r2SCAN-D4//ωB97X-D3(BJ) predicts that W(CO)4⁻ formation from gaseous W(CO)4(OH2) by electron-induced dipolar dissociation with loss of H2O⁺ (remark: not checked against measurements) has a thermochemical onset at 0 K of 11.38 eV.
CCSD(T)//ωB97X-D3(BJ) predicts that the gas-phase dissociative ionization e⁻ + WHCl4 → WCl4 + H⁺ + 2 e⁻ (remark: not checked against measurements) has a thermochemical onset at 0 K of 15.51 eV.
r2SCAN-D4//ωB97X-D3(BJ) gives dissociative electron attachment to gas-phase Pt(CO)3(NH3) producing Pt(CO)3⁻ and NH3 (remark: not checked against measurements) a thermochemical onset at 0 K of -1.31 eV.
ωB97M-V//ωB97X-D3(BJ) gives the gas-phase dissociative ionization e⁻ + SiMe3(acac) → SiMe3 + acac⁺ (rearranged) + 2 e⁻ (acac: acetylacetonato) (remark: not checked against measurements) a thermochemical onset at 0 K of 12.57 eV.
B2GP-PLYP-D3(BJ)//ωB97X-D3(BJ) gives the O-loss channel forming In(OH)⁻ in DEA to gaseous InO(OH) (remark: not checked against measurements) a thermochemical onset at 0 K of 2.31 eV.
ωB97M-V//ωB97X-D3(BJ) predicts that dissociative ionization of gaseous WO3 into WO2 + O⁺ + 2 e⁻ by electron impact (remark: not checked against measurements; spin-contaminated) has a thermochemical onset at 0 K of 19.79 eV.
r2SCAN-D4//ωB97X-D3(BJ) predicts that dissociative ionization of gaseous AlHBr into AlH + Br⁺ + 2 e⁻ by electron impact (remark: not checked against measurements) has a thermochemical onset at 0 K of 15.16 eV.
B2GP-PLYP-D3(BJ)//ωB97X-D3(BJ) gives the gas-phase ion-pair formation e⁻ + GeMe(NH2)3 → GeMe(NH2)2⁺ + NH2⁻ + e⁻ (remark: not checked against measurements) a thermochemical onset at 0 K of 8.93 eV.
PBE0-D3(BJ)//ωB97X-D3(BJ) predicts that the gas-phase dissociative electron attachment e⁻ + CuH(dmap) → CuH + dmap⁻ (dmap: 1-dimethylamino-2-propoxo) (remark: not checked against measurements) has a thermochemical onset at 0 K of 0.98 eV.
ωB97M-V//ωB97X-D3(BJ) predicts that the gas-phase dissociative ionization e⁻ + Mo(NtBu)H → MoH⁺ + NtBu + 2 e⁻ (remark: not checked against measurements; unsure, as CCSD(T) disagrees) has a thermochemical onset at 0 K of 11.46 eV.
PBE0-D3(BJ)//ωB97X-D3(BJ) predicts that dissociative electron attachment to gas-phase IrHCl yielding Cl⁻ and IrH (remark: not checked against measurements) has a thermochemical onset at 0 K of -0.14 eV.
CCSD(T)//ωB97X-D3(BJ) gives dissociative ionization of gaseous ZnCl2(OH2) to ZnCl2⁺ + H2O + 2e⁻ by electron impact (remark: not checked against measurements) a thermochemical onset at 0 K of 12.32 eV.
ωB97M-V//ωB97X-D3(BJ) gives the gas-phase ion-pair formation e⁻ + Ni(PMe3) → Ni⁻ + PMe3⁺ + e⁻ (remark: not checked against measurements; unsure, as CCSD(T) disagrees; the double hybrid and the other functionals disagree; a ground state's spin is unsure) a thermochemical onset at 0 K of 7.82 eV.
r2SCAN-D4//ωB97X-D3(BJ) predicts that the gas-phase dissociative ionization e⁻ + Si(OH)(OMe)3 → Si(OH)(OMe)2 + OCH3⁺ (rearranged) + 2 e⁻ (remark: not checked against measurements) has a thermochemical onset at 0 K of 12.39 eV.
r2SCAN-D4//ωB97X-D3(BJ) predicts that the polar dissociation of an isolated Rh(OAc)3 molecule to Rh(OAc)2⁺ and OAc⁻ by electron impact (remark: not checked against measurements; a ground state's spin is unsure) has a thermochemical onset at 0 K of 8.48 eV.
ωB97M-V//ωB97X-D3(BJ) gives the gas-phase dissociative electron attachment e⁻ + P(vinyl) → P + C2H3⁻ (remark: not checked against measurements) a thermochemical onset at 0 K of 3.06 eV.
r2SCAN-D4//ωB97X-D3(BJ) predicts that the gas-phase dissociative ionization e⁻ + BCl2(NSi2H6) → BCl(NSi2H6) + Cl⁺ + 2 e⁻ (remark: not checked against measurements) has a thermochemical onset at 0 K of 18.00 eV.
PBE0-D3(BJ)//ωB97X-D3(BJ) predicts that dissociative ionization of gaseous TeH(SH) to TeH⁺ + SH + 2e⁻ by electron impact (remark: not checked against measurements) has a thermochemical onset at 0 K of 11.22 eV.
PBE0-D3(BJ)//ωB97X-D3(BJ) gives the gas-phase dissociative electron attachment e⁻ + Bi(vinyl)2 → Bi(vinyl) + C2H3⁻ (remark: not checked against measurements) a thermochemical onset at 0 K of 1.67 eV.
ωB97M-V//ωB97X-D3(BJ) gives the F-loss channel forming CF2CI⁻ in DEA to gaseous C2F3I (parent molecule: trifluoroiodoethylene) (remark: not checked against measurements) a thermochemical onset at 0 K of 2.33 eV.
r2SCAN-D4//ωB97X-D3(BJ) gives the dissociation of gas-phase HN3 on electron capture into neutral N and a loose fragment complex of overall formula N2H⁻ (parent molecule: hydrazoic acid) (remark: not checked against measurements) a thermochemical onset at 0 K of 3.77 eV.
CCSD(T)//ωB97X-D3(BJ) predicts that the gas-phase dissociative electron attachment e⁻ + SnHF → SnF⁻ + H (remark: not checked against measurements) has a thermochemical onset at 0 K of 1.44 eV.
PBE0-D3(BJ)//ωB97X-D3(BJ) predicts that the gas-phase dissociative electron attachment e⁻ + InMe(SiH3) → InMe + SiH3⁻ (remark: not checked against measurements) has a thermochemical onset at 0 K of -0.17 eV.
r2SCAN-D4//ωB97X-D3(BJ) gives the gas-phase dissociative ionization e⁻ + AlCl2(OEt) → AlCl(OEt) + Cl⁺ + 2 e⁻ (remark: not checked against measurements) a thermochemical onset at 0 K of 17.98 eV.